Simulation summary

Within HSE, tetragonal MoPtAl2 [P4/mmm] (under biaxial strain of -3% in the (001) plane) is found to have an electronic DOS in a window of about ±0.2 eV centered on the Fermi energy of 0.271 states/eV per atom, a mean Fermi velocity ⟨v_F⟩ of 4.552 10⁵ m/s, an energy relative to the unstrained structure of 31.52 meV/atom and an average in-plane stress (tensile positive) of -11.52 GPa.
Within vdW-DF3-opt2, orthorhombic Sc2Co4BCSi2 [Amm2] is found to have an electronic DOS in a window of about ±0.2 eV centered on the Fermi energy of 0.438 states/eV per atom.
Within WC, Y3Au2In [P4/mmm] (+2% biaxial strain in the (100) plane, other dimensions held) is found to have an electronic DOS in a window of about ±0.2 eV centered on the Fermi energy of 0.696 states/eV per atom, an energy relative to the unstrained structure of 10.78 meV/atom and an average in-plane stress (tensile positive) of 3.387 GPa.
Within GGA-PBEsol, tetragonal Fe3Ni4Ga [P4/mmm] is found to have an electronic DOS in a window of about ±0.2 eV centered on the Fermi energy of 0.857 states/eV per atom, a near-E_F spin polarization of -43.95 %, a polycrystalline shear modulus in the Voigt-Reuss-Hill approximation of 84.75 GPa, an aggregate Young's modulus Y (VRH) of 222.8 GPa, a second-order elastic constant C11 of 251.3 GPa and a second-order elastic constant C12 of 171.9 GPa.